NbSnTaTe<sub>6</sub> (Cm, no. 8) | PET-OMAD-S (machine-learned potential) (remark: doubtful: it includes the strain energy of another functional's geometry) | mixing energy relative to Ta<sub>2</sub>SnTe<sub>6</sub> and Nb<sub>2</sub>SnTe<sub>6</sub> in the C2/m structure: 0.590 meV/atom